Computed values

wurtzite GaN (P63mc), Cr on Ga's site, net spin 3 μB at charge 0 and 4 μB at charge -1; HISS + one-dimensional multiphonon theory with HSE06 coupling (remark: such values missed their lab check badly, and real capture can be far faster); electron capture cross-section σn at 300 K via direct multiphonon emission, defect charge q = 0 before capture: 3.8e-16 cm²
SnCl4 on unpassivated, bare Cu(111), coverage 1.14 per nm², reacted: split into SnCl2 (on Cu) and 2 × Cl (on Cu), 2 Sn-Cl bonds opened; r2SCAN+rVV10 (remark: this method missed its lab check); E_ads for reactive adsorption from the gas phase (negative if exothermic): -3.73 eV
bare MgO(100), surface Mg atom (bonded to 5 O, and to O of the adsorbate; level with the adsorbate-free surface's top heavy atom; one of 3 alike) beside intact adsorbed W(CO)6, coverage 0.71 per nm²; r2SCAN+rVV10; shortest Mg–O bond: 2.09 Å; largest bonded Mg–O distance: 2.16 Å; Mg–O bond length to the adsorbate: 2.35 Å
amorphous SiO2 slab terminated by 4.1 F per nm², reaction RuO4 → RuO4* (with its Ru=O added across a bond of the surface's Si, which opens), 1.45 nm² cell; r2SCAN+rVV10 (remark: an unconfirmed saddle; one patch of a glass that a learned potential made; the slab has a lower form); partial charge of the reacting Si atom at the transition state from Bader analysis: 3.35 e; partial charge of the reacting Ru atom at the transition state from Bader analysis: 2.46 e
WSi2 (I4/mmm), free-standing 0.95 nm diameter [110] nanowire, 24 atoms per repeat, as W8Si16; RPBE on rescaled r2SCAN geometries (remark: partly reconstructed from the ideal cut); electronic density of states at the Fermi energy, N(EF): 0.331 states/(eV atom)
low-density amorphous structure of InGaZnO4 at 4.75 grams per cubic centimetre, In atom (neighbours O at 2.09, 2.10, 2.12 and 2.40 Å; nearest metal Ga at 3.17 Å; 2.31 Å from the defect) with the most spin in its sphere at an O vacancy (charge +1; the missing O was bonded to 3 In; nearest metals In at 2.2 Å, In at 2.3 Å, In at 3.0 Å, Zn at 3.2 Å and In at 3.7 Å); LAK on r2SCAN geometries (remark: not checked against measurements; a learned potential made the glass; the isotropic part lacks core polarization; this form is never the stable one in HSE06); isotropic part of the ¹¹⁵In hyperfine tensor: 1844 MHz; principal hyperfine parameter Aii of ¹¹⁵In (smallest in magnitude): 1802 MHz; intermediate-magnitude principal value of the ¹¹⁵In hyperfine tensor: 1808 MHz; strongest principal hyperfine coupling to the indium-115 nucleus: 1922 MHz
dissociation of adsorbed SiClF2 into SiClF* and F* on Si-terminated t-MoSi2(112) (tetragonal); harmonic transition-state theory on optB88-vdW//rev-vdW-DF2 (remark: the same calculation in rev-vdW-DF2 missed its lab check on barriers; the saddle has no imaginary mode on a rigid slab); log10 k_fwd (s⁻¹) at 200 °C: 7.2; log10 k_fwd (s⁻¹) at 300 °C: 8.1; log10 k_fwd (s⁻¹) at 400 °C: 8.7; common logarithm of the rate constant of the back reaction in s⁻¹ per site, at 300 °C and unit coverages: 7.8
clean wurtzite ZnO(10-10), N atom (in C2H6N; bonded to 2 C, and to 2 Zn of the surface; one of 2 alike) of the adsorbed product of the step Hf(NMe2)3* → Hf(NMe2)2* + NMe2* (earlier: Hf(NMe2)4 dissociates at its bond to NMe2), coverage 0.75 per nm²; r2SCAN on r2SCAN+rVV10 geometries (remark: the product may have lower forms); Bader atomic charge q(N) in the electronic ground state: -1.25 e; final-state partial charge on N from Bader analysis, including the charge of the core hole: -1.19 e; ΔN_Bader of the adsorbate (core-hole state minus ground state, overestimates charge transfer): 0.31; highest minus lowest initial-state N 1s core-level shift (CLS) among like atoms: 0.30 eV
HfMoGe (Pnma), r2SCAN structure, axes b < a < c; HSE06; specific Sharvin conductance, (111) plane: 0.280 ×10¹⁵ S/m²
monoclinic HfO2 (P21/c), clamped to the polar phase's (011) plane at -2% biaxial strain, in its own lowest orientation; r²SCAN (remark: not checked against measurements); shortest axis of the pseudocubic unit cell: 5.126 Å; intermediate pseudocubic lattice constant: 5.142 Å; length of the longest pseudocubic cell edge: 5.384 Å
isolated Ir adatom at an Mg-alloyed B-type step edge on Ir(111) (Mg in alternate edge sites); r2SCAN+rVV10 (remark: this method missed its lab check on barriers; the adatom is metastable, as it's lower once it enters or rearranges the surface; the added element's arrangement is assumed); terrace hopping barrier, upper terrace: 0.430 eV; migration barrier along the step bottom, by hopping: 0.743 eV; barrier for adatom descent by rolling over the step edge, from the upper-edge site: 1.237 eV; ΔEES for the hopping mechanism, ETS(descent) − ETS(terrace): 0.520 eV
vacancy-compensated La-doped Pca2₁ Hf0.5Zr0.5O2, La on 6.25% of cation sites and vacancies on 1.56% of O sites, (001) film at -3% biaxial strain, one quasi-random Hf15Zr15La2O63 cell, uniform polarization reversal with the polar and spacer layers swapping roles; r2SCAN+rVV10; volume per cation at the transition state: 32.81 Å³; calculated Eg (at the transition state): 4.00 eV
O-deficient, Mg-doped monoclinic Hf0.5Zr0.5O2 (P21/c), 6.25% of cation sites holding Mg and 3.12% of O sites empty for charge neutrality, clamped to the polar phase's (001) plane at -2% biaxial strain, in its own lowest orientation, one quasi-random Hf15Zr15Mg2O62 cell; r2SCAN+rVV10; ECN(O): 3.4; mean bond distance of O to its bonded neighbours: 2.108 Å
amorphous Si2N2O with surface coverages of 1.7 nm⁻² for NH2, 3.4 nm⁻² for OH and 3.4 nm⁻² for NH, reaction N-H* + MoOCl4 → N-MoOCl3* + HCl, 1.18 nm² cell; r2SCAN+rVV10 (remark: its edge-sharing tetrahedra may be unusually reactive; one patch of a glass that a learned potential made; other bonds change too; the slab has a lower form); final-state (FS) bond length of the new Mo–N bond: 1.95 Å
bare W(110), reaction Hf(NEtMe)4 → C12H31HfN4* + H* (by C-H scission; Hf(NEtMe)4 = tetrakis(ethylmethylamido)hafnium) at a full inhibitor layer of acetic acid (bound by AcOH → C2H3O2* + ½ H2; 7.4 per nm²), less one molecule per cell,, 1.48 nm² cell; rev-vdW-DF2//r2SCAN+rVV10 (remark: not checked against measurements; an unconfirmed saddle); transition-state energy referenced to the reactants at infinite separation: 1.60 eV; activation energy from the adsorbed state: 2.08 eV; change in transition-state energy due to the inhibitor (inhibited − uninhibited, most favorable site on each): 4.42 eV
amorphous gallium-zinc oxide (2:1 Ga:Zn), O atom (bonded to 2 Ga and 1 Zn; 2.68 Å from the defect) at interstitial H (charge -1; as H on metal; nearest metals Zn at 1.6 Å, Zn at 1.7 Å, Zn at 2.4 Å, Zn at 2.8 Å and Ga at 3.5 Å); LAK on r2SCAN geometries (remark: such values missed their lab check; a learned potential made the glass; usually not the lowest form at this charge; includes a lasting rearrangement of the glass); ¹⁷O C_Q: 3.78 MHz
aqueous-phase Si–N bond breaking by H3PO4 in silicon nitride modeled by the Si(NH2)3-NHSiH3 cluster, 3 further explicit waters, etchant at 1 mol/L, associative path; DLPNO-CCSD(T)/CBS//B3LYP-D4 plus ωB97M-V/SMD solvation (remark: this method missed its lab check; probably overstates the barrier, as another protonated group would leave first; ωB97M-V's Si-N barriers are far below those from measured etch rates); largest free energy barrier at 25 °C measured from the reactants or any preceding minimum: 63.1 kJ mol⁻¹; log10 of the Eyring rate constant per bond (s⁻¹) at 25 °C and 1 M etchant: 1.7
Al_Zr substitutional defect in amorphous Ni50Zr50, mean over sites; r²SCAN (remark: not checked against measurements; a learned potential made the glass; only 2 sites gave a value); E_sub (vs. bulk Al and bulk Zr): -0.71 eV
Ti2CS (P63/mmc), r2SCAN structure; PBEsol + Boltzmann transport with a constant mean free path (remark: the same calculation in r2SCAN missed its lab check); apparent carrier conc. n_Hall at 295 K (from magnitude of avg. RH): 0.385 ×10²² cm⁻³; Hall mobility per nm of mean free path at 295 K: 5.56 cm²/Vs
Mg_Ga at the 180° domain wall parallel to (21-30) in hexagonal wurtzite GaN, an IDB* with a kink every 2½ cells, whose step moves those kinks, charge -1, one defect per 87 Å² of wall; r2SCAN on r2SCAN+rVV10 geometries (remark: not checked against measurements; uncorrected for its images' field, which can attract the wall); domain-wall binding energy of the defect (positive = bound): 0.082 eV; magnitude of ΔE between the domains on either side of the wall: 0.000 eV
Mo(CH2CHCHCH2)(CH2CHCCH2) on the (110) surface of molybdenum; rev-vdW-DF2; q_ads (Bader): -2.26 e; Δφ on adsorption at 1.12 nm² per adsorbate: -0.87 eV; harmonic ν_max of the adsorbate: 3030 1/cm
gaseous SiFCl2I⁻, doublet, anion of: dichlorofluoroiodosilane; ωB97X-D3(BJ); E_ZPE: 0.168 eV; lowest vibrational frequency in the harmonic approximation: 66 1/cm; maximum harmonic wavenumber ν̃_max: 820 1/cm
the gas-phase dissociation SiPhF2⁻ → SiPhF⁻ + F; ωB97M-V//ωB97X-D3(BJ) (remark: not checked against measurements); ΔE_diss(0 K): 6.14 eV
L21 Ni2ZrGa, r2SCAN structure; r2SCAN + Boltzmann transport with a constant relaxation time (remark: this method missed its lab check on Hall coefficients for a constant mean free path; the lattice has imaginary phonons at 295 K in one or more functionals; the mean Hall coefficient's sign depends on the scattering that is assumed); initial slope dρ_H/dB of the ordinary Hall resistivity at 295 K (negative if electron-like): 0.315 ×10⁻¹⁰ m³/C